## Mg5Y (space group R32), (10-10) surface, 8.0 Å film
vdW-DF-C09 results
remark: doubtful: it includes the strain energy of another functional's geometry
γ_surf: 1.04 J/m^2

## Sc2Se3 (scandium sesquiselenide) (space group Fddd), (010) facet, 10.7 Å thick
DFT-PBEsol results
γ_surf: 0.49 J/m^2

## BiSrCsBr6 (11-20) surface (space group P312), 15.3 Å thick
HISS results
remark: doubtful: it includes the strain energy of another functional's geometry
γ_surf: 0.17 J/m^2

## ordered Cd0.2Zn0.8S (100) surface (space group Imm2), 7.7 Å thick
HSEsol results
remark: doubtful: it includes the strain energy of another functional's geometry
γ_surf: 0.49 J/m^2

## Ga2CuPtCa (100) surface (space group I-4m2), 6.2 Å thick
DFT-PBEsol results
γ_surf: 1.10 J/m^2

## C40 CrSi2 (space group P6222), (0001) surface, 12.6 Å film
SevenNet-l3i5 (machine-learned potential) results
γ_surf: 1.42 J/m^2

## Mg5Cu (space group P-62m), (10-10) surface, 18.4 Å film
DFT (r2SCAN) results
γ_surf: 0.89 J/m^2

## Sc3AsS2 (10-10) surface (space group P-3m1), 9.6 Å thick
DFT (LDA) results
remark: doubtful: it includes the strain energy of another functional's geometry
γ_surf: 1.55 J/m^2

## α-Ga2O3 (space group R-3c), (11-20) surface, 7.5 Å film
HISS results
remark: doubtful: it includes the strain energy of another functional's geometry
γ_surf: 1.65 J/m^2

## Ni2PdPtFe6 (110) surface (space group P4mm), 5.6 Å thick
MACE-MPA-0 (machine-learned potential) results
γ_surf: 1.99 J/m^2

## AlBN2 (11-20) surface (space group R3m), 4.3 Å thick
SCAN+rVV10 results
remark: doubtful: it includes the strain energy of another functional's geometry
γ_surf: 2.01 J/m^2

## CoZrSi (001) surface (space group Pnma), 17.6 Å thick
hybrid DFT (HSE06) results
remark: doubtful: it includes the strain energy of another functional's geometry
γ_surf: 2.77 J/m^2

## IrB (space group Cmcm), (100) surface, 10.1 Å film
hybrid DFT (HSE06) results
remark: doubtful: it includes the strain energy of another functional's geometry
γ_surf: 2.66 J/m^2

## Nb2V3Mo2 (space group R-3m), (0001) surface, 6.2 Å film
SevenNet-0 (machine-learned potential) results
γ_surf: 3.10 J/m^2

## AuBa2P (11-20) surface (space group R3m), 6.8 Å thick
hybrid DFT (HSE06) results
γ_surf: 0.55 J/m^2

## AlNi6Ti5 (001) surface (space group Immm), 12.0 Å thick
vdW-DF2 results
remark: doubtful: it includes the strain energy of another functional's geometry
γ_surf: 1.49 J/m^2

## SnCd2GeAs4 (100) surface (space group I-42m), 14.7 Å thick
DFT (LDA) results
remark: doubtful: it includes the strain energy of another functional's geometry
γ_surf: 0.77 J/m^2

## Pt5Rh5Nb2 (100) surface (space group C2/m), 15.6 Å thick
DFT (r2SCAN) results
γ_surf: 2.38 J/m^2

## CuAu8 (001) surface (space group I4/mmm), 3.9 Å thick
EAM (force field) results
γ_surf: 1.47 J/m^2

## TaRhCoZn (space group F-43m), (110) surface, 6.4 Å film
DFT (LDA) results
remark: doubtful: it includes the strain energy of another functional's geometry
γ_surf: 2.64 J/m^2

## AlCu2Ba (10-10) surface (space group P6_3/mmc), 3.7 Å thick
PET-OMat-S (machine-learned potential) results
γ_surf: 0.99 J/m^2

## SnHgCa2 (110) surface (space group Fm-3m), 16.0 Å thick
DFT (r2SCAN) results
γ_surf: 0.66 J/m^2

## Pd2Ca2Ge (100) surface (space group C2/c), 9.4 Å thick
DFT (r2SCAN) results
γ_surf: 0.93 J/m^2

## EuI2 (space group Pbca), (010) surface, 14.8 Å film
PET-OMat-S+D3(BJ) (machine-learned potential) results
γ_surf: 0.31 J/m^2

## Sn2CaS5 (110) surface (space group P-1), 7.7 Å thick
OFR2 results
remark: doubtful: it includes the strain energy of another functional's geometry
γ_surf: 0.29 J/m^2

## Pd2Nb (110) surface (space group I4/mmm), 7.1 Å thick
HSEsol results
remark: doubtful: it includes the strain energy of another functional's geometry
γ_surf: 2.08 J/m^2

## AlAgCo2 (11-20) surface (space group P-6m2), 8.0 Å thick
EAM (force field) results
γ_surf: 1.41 J/m^2

## SrGaSi (space group P-6m2), (11-20) surface, 22.9 Å film
HSE12s results
remark: doubtful: it includes the strain energy of another functional's geometry
γ_surf: 0.80 J/m^2

## ZnMn2V (110) surface (space group P4/mmm), 6.2 Å thick
DFT (r2SCAN) results
remark: doubtful
γ_surf: 1.78 J/m^2

## MgHfIr2 (space group P4/mmm), (110) surface, 11.4 Å film
optB86b-vdW results
remark: doubtful: it includes the strain energy of another functional's geometry
γ_surf: 2.29 J/m^2

## CuAuY2Si2 (11-20) surface (space group P-6m2), 8.3 Å thick
SOGGA results
remark: doubtful: it includes the strain energy of another functional's geometry
γ_surf: 1.67 J/m^2

## Gd2S3-type yttrium sesquioxide (001) surface, 6.4 Å thick
CHGNet 0.3.0 (machine-learned potential) results
γ_surf: 0.95 J/m^2
experimental value: Y2O3 (cubic, Ia-3): mean surface energy 1.66 J/m² (surface enthalpy)